According to PET-OMAD-S (machine-learned potential), YMoN₃ (space group #63) has a bulk elastic modulus of 152 GPa.